DFT results

1. ligand-exchange equilibrium [SiO(OH)₃]⁻ + C₂H₅NO₂ ⇌ [Si(C₂H₃NO₂)(OH)₃]⁻ + H₂O in water, ligand, in any protonation state: acetohydroxamate: r2SCAN-D4/SMD//B3LYP-D4 with no outer waters (remark: not checked against measurements, and ωB97M-V/SMD's mean absolute error on binding constants is 8.1 log units) log K at 25 °C 3.8
2. an isolated pair of neutral Zn and I atoms, lowest electronic state found, spin-unrestricted: scalar-relativistic r2SCAN twice the total spin projection (2S_z) at 0.3 Å 1, twice the total spin projection (2S_z) at 0.35 Å 1, twice the total spin projection (2S_z) at 0.4 Å 1, twice the total spin projection (2S_z) at 0.45 Å 3, twice the total spin projection (2S_z) at 0.5 Å 3, twice the total spin projection (2S_z) at 0.6 Å 1
3. Al(iPr-amd)Cl adsorbed on Al/Ni-terminated NiAl(110), iPr-amd: N,N'-diisopropylacetamidinate: rev-vdW-DF2 net atoms-in-molecules (AIM) charge of the adsorbate 0.41 e, ΔΦ_ads at an area of 1.64 nm² per adsorbate -0.89 eV, highest harmonic vibrational frequency of the adsorbate 3063 cm⁻¹
4. Sr + Pd system (two neutral atoms in free space), lowest state found, φ defined by V(r) = (Z_1Z_2e²/4πε_0r)φ(r): scalar-relativistic r2SCAN (remark: not checked against measurements) V(r)/[Z₁Z₂e²/(4πε₀r)] at a separation of 0.7 Å 0.0241, V(r)/[Z₁Z₂e²/(4πε₀r)] at a separation of 0.8 Å 0.0167, V(r)/[Z₁Z₂e²/(4πε₀r)] at a separation of 0.9 Å 0.0113, V(r)/[Z₁Z₂e²/(4πε₀r)] at a separation of 1 Å 0.00759, V(r)/[Z₁Z₂e²/(4πε₀r)] at a separation of 1.1 Å 0.00514, V(r)/[Z₁Z₂e²/(4πε₀r)] at a separation of 1.2 Å 0.00349